formula	system	method	remark	result
Pca2_1 ZrO2 (001) slab in vacuum (6 cation layers)	polar axis ∥ c, HCl coverage of 2 per 27 Å² cell on each face, face signs from as-cut P	LDA on r2SCAN+rVV10 geometries	not checked against measurements; the film left that phase as it relaxed, and what it became depends on the search; rough, as the bare film leaves this phase	E_ads per HCl on the clean slab (negative if exothermic) -2.015 eV
Pca2_1 Hf0.5Zr0.5O2 (011) slab in vacuum (12 cation layers)	P ∥ c, alt. Hf/Zr planes, 1×2 cell, 1 O²⁻ per 75 Å² relocated from (−) face to (+) face	one-shot HSE06 on r2SCAN+rVV10 orbitals and geometries	not checked against measurements; rough, as the bare film leaves this phase	reaction energy ΔEr for placing charges on the bare slab's two surfaces (per pair, exothermic if negative) 1.826 eV
free-standing HfO2 slab (parent phase: tetragonal P42/nmc, orientation: (100), cation layers: 8)	planes indexed using lattice constants 3.6, 3.6, 5.2 Å, after adsorption of 4 H2O on each face of the 37 Å² cell	r2SCAN on r2SCAN+rVV10 geometries	the same calculation in r2SCAN+rVV10 missed its lab check; it may have no barrier to the lower form; rough, as the bare film leaves this phase; only metastable	E_ads per H2O on the clean slab (negative if exothermic) -1.082 eV